{"compound": "aminated m-HfO2(001) surface with bridging NH2 and bridging OH coverages of 3.8 and 3.8 nm⁻², respectively", "system": "surface Hf atom (bonded to 6 O; 1.7 Å below the adsorbate-free surface's top heavy atom) beside reacted O3 (split into HO2 (with H from the slab, on Hf) and H2NO (with NH2 from the slab, with no bond to the surface)), at a coverage of 0.95/nm²", "method": "PBEsol ΔSCF on r2SCAN+rVV10 geometries", "remark": "its lab check passed, but had no case like this; the surface is metastable, as it has a lower form; its calibration, in a metal, may not carry over; other products may be lower; less sure for a transition metal in a compound", "EB(Hf 4f7/2) (adsorbate-free surface E_vac = 0, calibrated to one experimental line) [eV]": 20.46}